1. threefold-coordinated Ge with two Si and one Ge neighbours and an unpaired dangling bond, near SiO2 on relaxed Si0.5Ge0.5(001), 1.4 Å into the Si0.5Ge0.5 from interface 1, total charge 0, reaction: Ge-Cl + H2O → Ge-OH + HCl: DFT-HSE06 (remark: one path at one site in one model; more than one step, with one saddle converged; not checked against measurements) forward energy barrier 0.85 eV
2. a Ga dangling bond (backed by three N) near the interface of SiO2 on the polar faces of Al0.25Ga0.75N, 0.6 Å into the Al0.25Ga0.75N from interface 1, the metal face, (0001), of Al0.25Ga0.75N against SiO2, total charge 0, reaction: among the atoms of Ga• + H2O, a step that breaks Ga-O and O-H and forms Al-O, Ga-H, Ga-O and Ga-O: r2SCAN+rVV10 (remark: one path at one site in one model; a more direct path may be much lower; may include a change elsewhere in the stack; the reactants have a lower arrangement; not checked against measurements) forward energy barrier 1.56 eV